tetragonal BaMnAsF (P4/nmm, No. 129), at 600 K
functional: r2SCAN
a-axis lattice thermal conductivity of a single 100 nm grain: 2.6 W/mK
b-axis κ_ph within one 100 nm crystallite: 2.6 W/mK
intragrain lattice thermal conductivity along c for a grain size of 100 nm: 1.4 W/mK

monoclinic InSbSe (Cm, No. 8)
functional: r²SCAN and r²SCAN+rVV10
n for E ∥ (θ = 14° from z, φ = 180° from x): 3.183
n_b: 3.511
n for E ∥ (θ = 76° from z, φ = 0° from x): 3.692

rhombohedral FeSiP3O11 (R-3c, No. 167)
functional: r²SCAN+U
energy above the convex hull: 0.0 meV atom⁻¹
theoretical density: 2.99 g cm⁻³

monoclinic yttrium cyanamide (C2/m, No. 12)
functional: r2SCAN
phonon-induced slope of E_g(T) at room temperature without thermal expansion: -0.59 meV/K
constant-volume zero-point band-gap renormalisation: -402 meV
constant-volume vibrational band-gap renormalisation at room temperature: -497 meV

orthorhombic ScSbO4 (Cmmm, No. 65), at 600 K
functional: r2SCAN
κ_L,a: 14 W/mK
lattice contribution to the b-axis thermal conductivity: 9.2 W/mK
lattice thermal conductivity κ_l in the c direction: 23 W/mK

Bi4V2O11 (P-1)
functional: r2SCAN
Fröhlich polaron constant α of conduction electrons: 2.88
conduction-band polaron binding energy: 148 meV
electron polaron effective mass: 2.0 mₑ
valence-band Fröhlich constant: 4.67
hole polaron binding energy: 248 meV
average longitudinal optical (LO) phonon energy: 50 meV

Ba3In2(PO4)4 (P21/c), holes
functional: r²SCAN + SOC
remark: The holes are so heavy that they may hop rather than move in bands, which the calculation assumes
600 K Seebeck coefficient when doped to 1e+18 carriers per cubic centimeter: 780 uV/K
600 K Seebeck coefficient when doped to 1e+19 carriers per cubic centimeter: 582 uV/K
600 K Seebeck coefficient when doped to 1e+20 carriers per cubic centimeter: 383 uV/K
600 K Seebeck coefficient when doped to 1e+21 carriers per cubic centimeter: 184 uV/K

rhombohedral ZrTa(PO4)3 (R3c, No. 161)
functional: r2SCAN
mean onsite force constant of the zirconium atoms: 429 N/m
mean onsite force constant of the tantalum atoms: 578 N/m
mean onsite force constant of the phosphorus atoms: 1017 N/m
mean onsite force constant of the oxygen atoms: 365 N/m